Computed values

PBE predicts that GaTaC₂ (No. 186) (keeping the GaVC₂ lattice) (remark: doubtful) has an orientationally averaged effective hole mass (harmonic average) of 1.196 m_0.

GFN1-xTB (tight binding) gives a 2D sheet of ordered W$_{0.5}$Mo$_{0.5}$S$_2$ (uniaxial strain ε$_{yy}$ = +1.5%, y in-plane and ⊥ shortest lattice vector) an orientationally averaged effective hole mass (harmonic average) of 1.104 m_0, an elastic strain energy of 1.934 meV atom⁻¹ and a σ$_{2D}$ (uniaxial, tensile positive) of 1.339 N/m.

PBEsol gives cubic CeOTe (#216) an orientationally averaged effective hole mass (harmonic average) of 1.279 m_0.

PBEsol+D3 gives monoclinic ordered Ga$_{1.5}$Al$_{0.5}$O$_3$ (#8) (under uniaxial strain of +0.8% in the [010] direction) (remark: doubtful) an orientationally averaged effective hole mass (harmonic average) of 3.572 m_0.

PBEsol predicts that tetragonal Sn$_2$HfZrO$_6$ (#123) (lattice fixed to that of Pb$_2$HfZrO$_6$) (remark: doubtful) has an orientationally averaged effective hole mass (harmonic average) of 0.384 m_0.

PBE predicts that tetragonal CsPbClBr$_2$ (#123) (under uniaxial strain of -4.5% in the [100] direction) has an orientationally averaged effective hole mass (harmonic average) of 0.158 m_0, an elastic strain energy of 13.84 meV atom⁻¹ and a tension-positive uniaxial stress of -2.544 GPa.

PBE+U gives K3CuCr2O8 (P-3m1) (on the lattice of K3NaCr2O8) (remark: doubtful) an orientationally averaged effective hole mass (harmonic average) of 8.315 m_0.

PBE predicts that GeSiO4 (P21) (-3.6% biaxial strain in the (100) plane) (remark: doubtful) has an orientationally averaged effective hole mass (harmonic average) of 2.742 m_0.

GLLB-SC gives rhombohedral ordered SnS$_{1.25}$Se$_{0.75}$ (#160) (remark: doubtful) an orientationally averaged effective hole mass (harmonic average) of 1.379 m_0.

PBE predicts that rhombohedral ordered AlP$_{0.25}$As$_{0.75}$ (#160) has an orientationally averaged effective hole mass (harmonic average) of 0.262 m_0, a Hill shear modulus of 41.55 GPa, a Young's modulus (Voigt–Reuss–Hill average) of 104.3 GPa, an elastic stiffness coefficient c$_{11}$ of 133.9 GPa and an elastic stiffness coefficient c$_{12}$ of 43.49 GPa.

PBEsol+U gives monoclinic AgCrO$_2$ (#10) (remark: doubtful) an orientationally averaged effective hole mass (harmonic average) of 1.425 m_0.

PBEsol gives orthorhombic Ga$_8$PAs$_6$Sb (#25) (under biaxial strain of +1% in the (001) plane) (remark: doubtful: the gap is so narrow that the bands may be inverted) an orientationally averaged effective hole mass (harmonic average) of 0.046 m_0.

r2SCAN predicts that tetragonal YSc$_2$InN$_4$ (#139) (under uniaxial strain of -2.4% in the [110] direction) (remark: doubtful) has an orientationally averaged effective hole mass (harmonic average) of 0.522 m_0.

optB88-vdW gives alpha-quartz SiO2 (P3221) (remark: doubtful) an orientationally averaged effective hole mass (harmonic average) of 3.382 m_0.

MS2 gives monoclinic Cs$_2$AlGaS$_4$ (#5) (under biaxial strain of -2.4% in the (001) plane) an orientationally averaged effective hole mass (harmonic average) of 2.077 m_0, an elastic strain energy of 4.793 meV atom⁻¹ and an average in-plane stress (tensile positive) of -0.817 GPa.

r2SCAN gives t-ZrO$_2$ (remark: doubtful: two programs disagree under PBEsol) an orientationally averaged effective hole mass (harmonic average) of 1.520 m_0.

PBEsol predicts that NaAuBr2 (R-3m) has an orientationally averaged effective hole mass (harmonic average) of 0.899 m_0.

When unstrained AgBr (Fm-3m) is measured, the hole mass is 1.71 m_e (single crystal, polaron mass; one of two values from band anisotropy, cyclotron resonance). GFN1-xTB (tight binding) predicts that rock-salt AgBr (Fm-3m) (-0.5% biaxial strain in the (111) plane) (remark: doubtful) has an orientationally averaged effective hole mass (harmonic average) of 0.689 m_0.

PBE gives CsInHf2O6 (P4/mmm) (at 9 GPa) (remark: doubtful) an orientationally averaged effective hole mass (harmonic average) of 2.171 m_0.

PBE predicts that trigonal Sc$_6$GaAlN$_8$ (#156) has an orientationally averaged effective hole mass (harmonic average) of 0.374 m_0.

r²SCAN+D3(BJ) gives monoclinic Ga$_6$Te$_2$Se$_3$S (#8) an orientationally averaged effective hole mass (harmonic average) of 0.346 m_0.

r2SCAN gives orthorhombic SnGeSi$_2$O$_8$ (#71) (under uniaxial strain of -1% in the [100] direction) an orientationally averaged effective hole mass (harmonic average) of 1.340 m_0, an elastic strain energy of 1.454 meV atom⁻¹ and a tension-positive uniaxial stress of -4.851 GPa.

PBE predicts that Cs2LiLuCl6 (R-3m) has an orientationally averaged effective hole mass (harmonic average) of 1.596 m_0.

SCAN predicts that alpha-NaOH (under biaxial strain of +3% in the (001) plane) has an orientationally averaged effective hole mass (harmonic average) of 1.488 m_0.